Calculated properties

Compound & Case & Method & Remark & log10 uptake rate on Ru(0001) minus log10 uptake rate on Ta2O5 at 250 °C & log10 uptake rate on Ru(0001) minus log10 uptake rate on Ta2O5 at 350 °C \\
\hline
clean Ru(0001) surface versus an a-Ta2O5 surface with 4.7 OH groups per nm² & initial uptake of bis(ethylcyclopentadienyl)ruthenium after the inhibitor aniline (100 Pa; a layer with a one-molecule gap in each cell wherever it stays), precursor partial pressure 10 Pa & transition-state theory on rev-vdW-DF2//r²SCAN+rVV10 (no better than guessing on published processes) & this method missed its lab check on sticking probabilities; first steps on ideal surfaces, not a film's selectivity; one patch of a glass that a learned potential made; the slab has a lower form; this approach missed its lab check on selectivity; uptake on Ru(0001) may be too high; uptake on Ta2O5 is rough & 19.8 & 16.6 \\